Computed values

| formula | system | theory | effective number of nearest neighbors of Y | mean bond length at Y sites [angstrom] | effective number of nearest neighbors of Hf | mean bond length at Hf sites [angstrom] | effective number of nearest neighbors of Zr | mean bond length at Zr sites [angstrom] |
|---|---|---|---|---|---|---|---|---|
| antipolar o-Hf0.5Zr0.5O2 (Pbca) with 6.25% Y cation substitution compensated by 1.56% vacancies on the O sublattice | lattice-matched to the polar phase's (111) plane under 0% biaxial strain, own minimum-energy orientation, cation disorder from a single Hf15Zr15Y2O63 SQS | r2SCAN+rVV10 | 6.4 | 2.257 | 6.8 | 2.134 | 6.7 | 2.147 |